Crystal; Case; Theory; Remark; log10 θ_mol,eq (fractional, non-reactive) at 250 °C
bare Cu(111); "SiH3(NSi2H6) adsorbed on a full inhibitor layer of aniline (bound by aniline → C6H6N* + ½ H2; 5.4 per nm²), 1.48 nm² cell, gas at 10 Pa"; transition-state theory on r2SCAN+rVV10; "not checked against measurements; with estimated vibrations"; -9.8